Relaxed structures from a DFT study of O on As's site at the B core of the 30° Shockley partial in BAs (F-43m)

They can include metastable forms and reference structures, such as a clean host or a free molecule. Learned potentials proposed many of the starting structures, and made any amorphous part.

The defect in the perfect supercell (As287B288O, charge +1), relaxed in r2SCAN:
576
Lattice="17.5808 -16.5754 0 17.5808 16.5754 0 0 0 13.5337" pbc="T T T"
As 19.536 -11.743 -0.001
B 15.626 -11.058 -0.001
B 21.491 -11.047 -0.001
As 9.769 -8.98 0
As 15.628 -8.984 -0.001
B 11.723 -8.29 0
B 17.582 -8.292 -0.001
As 11.722 -6.217 0
As 17.581 -6.219 -0.001
B 7.816 -5.525 0
B 13.675 -5.527 0
B 19.535 -5.526 -0.001
As 7.815 -3.453 0
As 13.673 -3.454 0
As 19.53 -3.455 0
As 31.242 -3.494 0.003
B 3.907 -2.762 0
B 9.768 -2.762 0
B 15.626 -2.763 0
B 21.483 -2.758 0.001
As 3.907 -0.69 -0.001
As 9.767 -0.689 0
As 15.625 -0.691 0
As 21.478 -0.688 0.001
B 5.86 0.003 -0.001
B 11.72 0.002 0
B 17.578 0 0
B 23.428 0.008 0.003
As 5.862 2.076 -0.001
As 11.72 2.075 -0.001
As 17.579 2.071 0
As 23.434 2.078 0.001
B 7.816 2.77 -0.001
B 13.673 2.765 0
B 19.531 2.764 0
B 25.388 2.764 0.001
As 7.82 4.845 -0.001
As 13.676 4.838 0
As 19.534 4.835 0
As 25.394 4.837 0
B 15.63 5.523 0
B 21.487 5.526 0
B 27.349 5.522 -0.001
As 15.634 7.593 0.001
As 21.49 7.598 0
B 17.586 8.285 0
B 23.443 8.288 0
As 11.755 10.386 0.003
As 17.589 10.356 0.001
As 23.444 10.36 0
B 13.711 11.025 0.031
B 19.539 11.049 0
As 19.534 13.12 -0.001
B 27.183 -2.646 0.292
B 16.603 -13.818 1.69
As 16.605 -11.745 1.691
As 22.467 -11.739 1.691
B 12.699 -11.056 1.69
B 18.559 -11.053 1.691
As 12.699 -8.982 1.691
As 18.56 -8.981 1.69
As 24.423 -8.974 1.691
B 8.793 -8.289 1.691
B 14.653 -8.292 1.691
B 20.515 -8.288 1.69
As 8.793 -6.216 1.691
As 14.652 -6.219 1.691
As 20.513 -6.217 1.69
As 26.378 -6.212 1.692
B 10.746 -5.526 1.691
B 16.605 -5.527 1.691
B 22.469 -5.524 1.69
B 28.331 -5.534 1.692
As 4.884 -3.453 1.691
As 10.744 -3.453 1.692
As 16.602 -3.455 1.691
As 22.453 -3.454 1.693
As 28.343 -3.466 1.714
B 6.838 -2.761 1.691
B 12.697 -2.762 1.692
B 18.555 -2.763 1.691
B 30.289 -2.765 1.692
B 24.4 -2.743 1.718
As 0.972 -0.695 1.689
As 6.837 -0.689 1.691
As 12.696 -0.69 1.691
As 18.552 -0.691 1.692
As 24.402 -0.68 1.697
As 30.278 -0.698 1.692
B 2.927 -0.001 1.69
B 8.79 0.003 1.691
B 14.648 0.001 1.691
B 20.504 0.003 1.693
B 26.347 0.009 1.718
B 32.23 -0.007 1.69
As 2.929 2.071 1.69
As 8.791 2.076 1.691
As 14.649 2.073 1.691
As 20.507 2.074 1.692
As 26.368 2.081 1.692
As 32.231 2.065 1.69
B 4.884 2.764 1.691
B 10.744 2.768 1.69
B 16.603 2.762 1.692
B 22.459 2.766 1.693
B 28.325 2.757 1.69
As 10.746 4.843 1.69
As 16.606 4.832 1.692
As 22.463 4.837 1.692
As 28.326 4.831 1.69
B 6.84 5.529 1.69
B 12.699 5.531 1.69
B 18.559 5.524 1.692
B 24.417 5.526 1.691
As 12.704 7.605 1.689
As 18.562 7.595 1.692
As 24.42 7.598 1.691
B 8.796 8.292 1.69
B 14.663 8.278 1.698
B 20.514 8.288 1.692
As 14.677 10.342 1.706
As 20.516 10.359 1.692
B 16.619 11.043 1.698
B 22.468 11.05 1.692
As 16.6 13.114 1.689
B 18.554 13.81 1.69
As 17.581 -14.506 3.383
B 19.535 -13.814 3.383
As 13.676 -11.744 3.383
As 19.536 -11.742 3.383
B 15.63 -11.054 3.383
B 21.49 -11.05 3.383
As 9.77 -8.979 3.383
As 15.63 -8.981 3.383
As 21.49 -8.979 3.383
B 11.724 -8.29 3.383
B 17.584 -8.29 3.383
B 23.444 -8.287 3.383
As 11.723 -6.217 3.383
As 17.582 -6.218 3.383
As 23.442 -6.215 3.383
B 7.817 -5.525 3.383
B 13.676 -5.527 3.383
B 19.536 -5.526 3.383
B 25.396 -5.525 3.384
As 7.814 -3.453 3.383
As 13.673 -3.454 3.383
As 19.53 -3.455 3.383
As 25.388 -3.454 3.39
As 31.259 -3.461 3.386
B 3.906 -2.763 3.383
B 9.768 -2.762 3.383
B 15.627 -2.763 3.383
B 21.482 -2.758 3.387
B 27.33 -2.75 3.406
As 3.905 -0.691 3.382
As 9.766 -0.689 3.383
As 15.624 -0.691 3.383
As 21.479 -0.688 3.385
As 27.347 -0.685 3.39
As 33.208 -0.695 3.383
B 5.859 0.001 3.383
B 11.719 0.002 3.383
B 17.577 0 3.383
B 23.428 0.008 3.39
B 29.303 -0.002 3.383
As 5.86 2.073 3.383
As 11.719 2.075 3.383
As 17.578 2.071 3.383
As 23.435 2.078 3.385
As 29.302 2.07 3.383
B 7.814 2.765 3.383
B 13.673 2.765 3.383
B 19.531 2.763 3.383
B 25.388 2.765 3.386
B 31.256 2.759 3.383
As 7.815 4.837 3.383
As 13.675 4.837 3.383
As 19.535 4.835 3.383
As 25.395 4.838 3.383
B 9.768 5.528 3.383
B 15.631 5.52 3.385
B 21.487 5.527 3.383
B 27.35 5.523 3.383
As 9.771 7.6 3.383
As 15.635 7.589 3.387
As 21.491 7.598 3.383
B 11.724 8.288 3.382
B 17.587 8.284 3.385
B 23.444 8.288 3.383
As 11.729 10.359 3.386
As 17.593 10.356 3.387
As 23.445 10.36 3.383
B 13.684 11.043 3.384
B 19.542 11.049 3.385
As 19.534 13.12 3.382
B 15.629 13.809 3.382
B 17.58 16.573 3.383
B 16.605 -13.815 5.075
As 16.606 -11.744 5.075
As 22.466 -11.741 5.075
B 12.7 -11.053 5.075
B 18.56 -11.052 5.075
As 12.7 -8.981 5.075
As 18.559 -8.98 5.075
As 24.42 -8.977 5.075
B 8.793 -8.289 5.075
B 14.654 -8.29 5.075
B 20.513 -8.289 5.075
As 8.793 -6.216 5.075
As 14.652 -6.218 5.075
As 20.511 -6.217 5.075
As 26.374 -6.215 5.075
B 10.746 -5.526 5.075
B 16.606 -5.527 5.075
B 22.464 -5.525 5.075
B 28.329 -5.528 5.075
As 4.884 -3.453 5.075
As 10.744 -3.453 5.075
As 16.602 -3.455 5.075
As 22.457 -3.454 5.075
As 28.332 -3.458 5.075
B 6.837 -2.762 5.075
B 12.697 -2.762 5.075
B 18.556 -2.762 5.075
B 24.406 -2.757 5.075
B 30.283 -2.765 5.075
As 0.976 -0.693 5.075
As 6.836 -0.69 5.075
As 12.695 -0.689 5.075
As 18.552 -0.691 5.075
As 24.411 -0.687 5.075
As 30.28 -0.694 5.075
B 2.929 -0.001 5.075
B 8.789 0.002 5.075
B 14.648 0.001 5.075
B 20.503 0.003 5.075
B 26.362 0.009 5.075
B 32.233 -0.003 5.075
As 2.93 2.071 5.075
As 8.79 2.074 5.075
As 14.649 2.073 5.075
As 20.506 2.074 5.075
As 26.369 2.078 5.075
As 32.233 2.069 5.075
B 4.884 2.763 5.075
B 10.743 2.765 5.075
B 16.603 2.76 5.075
B 22.458 2.768 5.075
B 28.325 2.761 5.075
As 10.745 4.837 5.075
As 16.607 4.829 5.075
As 22.463 4.838 5.075
As 28.327 4.834 5.075
B 6.838 5.526 5.075
B 12.698 5.527 5.075
B 18.559 5.523 5.075
B 24.417 5.525 5.075
As 12.702 7.598 5.075
As 18.563 7.594 5.075
As 24.421 7.598 5.075
B 8.793 8.289 5.075
B 14.657 8.283 5.075
B 20.515 8.287 5.075
As 14.659 10.354 5.075
As 20.519 10.359 5.075
B 16.612 11.047 5.075
B 22.47 11.05 5.075
As 16.606 13.118 5.075
B 18.558 13.811 5.075
B 27.33 -2.75 6.744
As 17.581 -14.506 6.767
B 19.535 -13.814 6.767
As 13.676 -11.744 6.767
As 19.536 -11.742 6.767
B 15.63 -11.054 6.767
B 21.49 -11.05 6.767
As 9.77 -8.979 6.767
As 15.63 -8.981 6.767
As 21.49 -8.979 6.767
B 11.723 -8.29 6.767
B 17.584 -8.29 6.768
B 23.444 -8.287 6.767
As 11.723 -6.217 6.767
As 17.582 -6.218 6.767
As 23.442 -6.215 6.767
B 7.817 -5.525 6.767
B 13.676 -5.527 6.767
B 19.536 -5.526 6.768
B 25.396 -5.526 6.767
As 7.814 -3.453 6.767
As 13.673 -3.454 6.767
As 19.53 -3.455 6.768
As 25.388 -3.454 6.76
As 31.259 -3.461 6.764
B 3.907 -2.763 6.768
B 9.768 -2.762 6.767
B 15.627 -2.763 6.767
B 21.482 -2.758 6.764
As 3.905 -0.691 6.768
As 9.766 -0.689 6.767
As 15.624 -0.691 6.767
As 21.479 -0.688 6.765
As 27.347 -0.685 6.76
As 33.208 -0.695 6.767
B 5.859 0.001 6.768
B 11.719 0.002 6.767
B 17.577 0 6.767
B 23.428 0.008 6.76
B 29.303 -0.002 6.767
As 5.86 2.073 6.767
As 11.719 2.075 6.768
As 17.579 2.071 6.767
As 23.435 2.078 6.765
As 29.302 2.07 6.767
B 7.814 2.765 6.767
B 13.673 2.765 6.767
B 19.531 2.764 6.767
B 25.388 2.765 6.763
B 31.256 2.759 6.767
As 7.815 4.837 6.767
As 13.675 4.837 6.768
As 19.535 4.835 6.767
As 25.395 4.838 6.767
B 9.768 5.528 6.768
B 15.631 5.52 6.765
B 21.487 5.527 6.767
B 27.35 5.523 6.767
As 9.771 7.6 6.767
As 15.635 7.589 6.764
As 21.491 7.598 6.767
B 11.724 8.288 6.768
B 17.587 8.284 6.765
B 23.444 8.288 6.767
As 11.729 10.359 6.764
As 17.593 10.356 6.764
As 23.445 10.36 6.767
B 13.684 11.043 6.766
B 19.542 11.049 6.765
As 19.534 13.12 6.768
B 15.629 13.809 6.768
B 17.58 16.573 6.768
As 28.343 -3.466 8.436
B 24.4 -2.744 8.432
B 26.347 0.009 8.432
As 14.677 10.342 8.444
B 16.603 -13.818 8.46
As 16.605 -11.745 8.459
As 22.467 -11.739 8.459
B 12.699 -11.056 8.46
B 18.559 -11.053 8.46
As 12.699 -8.982 8.46
As 18.56 -8.981 8.46
As 24.423 -8.974 8.46
B 8.793 -8.289 8.459
B 14.653 -8.292 8.459
B 20.515 -8.288 8.46
As 8.793 -6.216 8.459
As 14.652 -6.219 8.459
As 20.513 -6.217 8.46
As 26.378 -6.212 8.458
B 10.746 -5.526 8.459
B 16.605 -5.527 8.459
B 22.469 -5.524 8.46
B 28.331 -5.534 8.458
As 4.884 -3.453 8.459
As 10.744 -3.453 8.459
As 16.602 -3.455 8.459
As 22.453 -3.454 8.457
B 6.838 -2.761 8.459
B 12.697 -2.762 8.459
B 18.555 -2.763 8.459
B 30.289 -2.765 8.458
As 0.972 -0.695 8.461
As 6.837 -0.689 8.459
As 12.696 -0.69 8.459
As 18.552 -0.691 8.458
As 24.402 -0.68 8.453
As 30.278 -0.698 8.458
B 2.927 -0.001 8.46
B 8.79 0.003 8.459
B 14.648 0.001 8.459
B 20.504 0.003 8.457
B 32.23 -0.007 8.46
As 2.929 2.071 8.46
As 8.791 2.076 8.46
As 14.649 2.073 8.459
As 20.507 2.074 8.458
As 26.368 2.081 8.457
As 32.231 2.065 8.46
B 4.884 2.764 8.46
B 10.744 2.768 8.46
B 16.603 2.762 8.458
B 22.459 2.766 8.457
B 28.325 2.757 8.46
As 10.746 4.843 8.461
As 16.606 4.832 8.458
As 22.463 4.837 8.458
As 28.326 4.831 8.46
B 6.84 5.529 8.46
B 12.699 5.531 8.46
B 18.558 5.524 8.458
B 24.417 5.526 8.459
As 12.704 7.605 8.461
As 18.562 7.595 8.458
As 24.42 7.598 8.459
B 8.796 8.292 8.46
B 14.662 8.278 8.452
B 20.514 8.288 8.458
As 20.516 10.359 8.458
B 16.619 11.043 8.452
B 22.468 11.05 8.459
As 16.6 13.114 8.461
B 18.554 13.81 8.46
B 27.182 -2.646 9.858
As 31.242 -3.494 10.148
B 21.483 -2.758 10.15
As 21.478 -0.688 10.149
B 23.428 0.008 10.147
As 23.434 2.078 10.149
B 25.388 2.764 10.149
As 15.634 7.593 10.149
B 17.586 8.285 10.15
As 11.755 10.386 10.147
As 17.589 10.356 10.149
B 13.711 11.025 10.119
As 17.576 -14.512 10.152
B 19.532 -13.816 10.152
As 13.673 -11.751 10.152
As 19.536 -11.743 10.151
B 15.626 -11.058 10.151
B 21.491 -11.047 10.151
As 9.769 -8.98 10.151
As 15.628 -8.984 10.151
As 21.495 -8.975 10.152
B 11.723 -8.29 10.151
B 17.582 -8.292 10.151
B 23.451 -8.279 10.152
As 11.722 -6.217 10.15
As 17.581 -6.219 10.151
As 23.451 -6.21 10.153
B 7.816 -5.525 10.15
B 13.675 -5.527 10.15
B 19.535 -5.526 10.151
B 25.411 -5.518 10.152
As 7.815 -3.453 10.15
As 13.673 -3.454 10.15
As 19.53 -3.455 10.15
As 25.368 -3.456 10.154
B 3.907 -2.762 10.151
B 9.768 -2.762 10.15
B 15.626 -2.763 10.15
As 3.907 -0.69 10.151
As 9.767 -0.689 10.15
As 15.625 -0.691 10.15
As 27.342 -0.666 10.154
As 33.194 -0.71 10.154
B 5.86 0.003 10.151
B 11.72 0.002 10.15
B 17.578 0 10.15
B 29.301 -0.018 10.152
As 5.862 2.076 10.151
As 11.72 2.075 10.151
As 17.579 2.071 10.15
As 29.299 2.059 10.153
B 31.251 2.748 10.152
B 7.816 2.77 10.151
B 13.673 2.765 10.15
B 19.531 2.764 10.15
As 7.82 4.845 10.151
As 13.676 4.838 10.151
As 19.534 4.835 10.15
As 25.394 4.837 10.15
B 9.771 5.54 10.154
B 15.63 5.523 10.15
B 21.487 5.526 10.15
B 27.349 5.522 10.151
As 9.781 7.619 10.154
As 21.49 7.598 10.15
B 11.729 8.307 10.157
B 23.443 8.288 10.15
As 23.444 10.36 10.15
B 19.539 11.049 10.15
As 19.534 13.12 10.151
B 15.613 13.799 10.157
B 17.571 16.567 10.154
B 16.587 -13.839 11.842
As 16.596 -11.758 11.842
As 22.476 -11.727 11.842
B 12.698 -11.056 11.842
B 18.554 -11.06 11.842
As 12.699 -8.983 11.842
As 18.557 -8.985 11.842
As 24.451 -8.937 11.842
B 8.793 -8.289 11.842
B 14.652 -8.292 11.842
B 20.513 -8.29 11.842
B 26.422 -8.211 11.842
As 8.793 -6.216 11.842
As 14.651 -6.219 11.842
As 20.512 -6.217 11.842
As 26.469 -6.086 11.842
B 10.746 -5.526 11.842
B 16.605 -5.527 11.842
B 22.469 -5.523 11.842
B 28.531 -5.232 11.842
O 28.791 -3.783 11.843
As 4.885 -3.453 11.842
As 10.744 -3.453 11.842
As 16.602 -3.455 11.842
As 22.456 -3.452 11.842
B 30.071 -3.054 11.842
B 6.838 -2.761 11.842
B 12.697 -2.762 11.842
B 18.555 -2.762 11.842
B 24.406 -2.738 11.842
As 30.189 -0.826 11.842
As 0.974 -0.694 11.842
As 6.837 -0.689 11.842
As 12.696 -0.69 11.842
As 18.553 -0.691 11.842
As 24.398 -0.678 11.842
B 32.177 -0.074 11.842
B 2.929 0.001 11.842
B 8.79 0.003 11.842
B 14.649 0.001 11.842
B 20.504 0.003 11.842
B 26.343 0.001 11.842
As 32.204 2.026 11.842
As 2.933 2.075 11.842
As 8.791 2.076 11.842
As 14.649 2.073 11.842
As 20.507 2.074 11.842
As 26.367 2.077 11.842
B 4.889 2.771 11.842
B 10.744 2.768 11.842
B 16.603 2.762 11.842
B 22.459 2.766 11.842
B 28.324 2.755 11.842
As 10.747 4.842 11.842
As 16.606 4.833 11.842
As 22.463 4.837 11.842
As 28.325 4.83 11.842
B 12.7 5.531 11.842
B 18.559 5.524 11.842
B 24.417 5.525 11.842
B 6.855 5.551 11.842
As 12.705 7.605 11.842
As 18.562 7.596 11.842
As 24.42 7.598 11.842
B 14.66 8.284 11.842
B 20.514 8.287 11.842
As 14.664 10.352 11.842
As 20.515 10.359 11.842
B 16.613 11.044 11.842
B 22.468 11.05 11.842
As 16.602 13.114 11.842
B 18.555 13.81 11.842
As 17.576 -14.512 13.532
B 19.532 -13.816 13.532
As 13.673 -11.751 13.532
As 21.495 -8.975 13.532
B 23.451 -8.279 13.532
As 23.451 -6.21 13.531
B 25.411 -5.518 13.532
As 25.368 -3.456 13.53
As 27.342 -0.666 13.529
As 33.194 -0.71 13.53
B 29.301 -0.018 13.532
As 29.299 2.059 13.531
B 31.251 2.748 13.532
B 9.771 5.54 13.53
As 9.781 7.619 13.53
B 11.729 8.307 13.527
B 15.613 13.799 13.527
B 17.571 16.567 13.53
